Calculated properties

HSE06@PBE run on ordered Hf₀.₅Zr₀.₅O₂ (Pmmn, No. 59) finished: calculated lowest direct bandgap = 6.279 eV
MACE-MPA-0 (machine-learned potential) run on GaIn₅P₂As₄ (Pm, No. 6) finished: Debye temperature from elastic constants = 241.8 K
DFT (r2SCAN) run on ordered GeSe₀.₅Te₀.₅ (Cm, No. 8), Sb_{Te}, Sb doping level: 11.1% finished: calculated largest gap near E_F = 0.405 eV, calculated E_LUMO − E_HOMO = 0.000 eV
DFT-PBE run on chromium dioxide, (100)-oriented slab, with a thickness of about 9 Å finished: workfunction = 6.00 eV
DFT-PBEsol run on Ga4PAs2Sb (P-42m) finished: E_form = -0.25 eV atom⁻¹
DFT-PBE run on ordered Hf₀.₅Ti₀.₅N (P4/mmm, No. 123), (110) surface, film 4.3 angstroms in thickness finished: workfunction = 2.38 eV
DFT-PBE run on hcp platinum, (10-10) surface, film 12.0 angstroms in thickness finished: specific surface energy = 1.03 J m-2 [expt.: Pt (Fm-3m): mean surface energy = 2.28 J/m² (at the melting point)]
DFT (r2SCAN) run on AlGaInBSb₄ (Cm, No. 8), (010) surface, film 6.4 angstroms in thickness finished: valence band maximum below the vacuum level = 4.99 eV
DFT-PBEsol run on HfCo₂Si₂ (I4/mmm, No. 139), (100) surface, film 5.5 angstroms in thickness finished: workfunction = 4.64 eV
DFT-PBEsol run on Si₃Ge₂Sn (P3m1, No. 156), (11-20) surface, H-terminated 8.0 Å slab finished: calculated band gap = 1.05 eV
DFT-PBE run on IrCo (R-3m), (11-20) surface, 7.8 Å film finished: average DOS within approximately ±0.2 eV of the Fermi level = 1.406 states/eV per atom, spin polarisation in the vicinity of the Fermi level = -14.64 %, maximum spin magnetic moment on a single atom = 1.763 Bohr magnetons
PBE+D3(BJ) run on gold dioxide (I4₁/amd, No. 141), (001) surface, film 11.8 angstroms in thickness finished: workfunction = 6.40 eV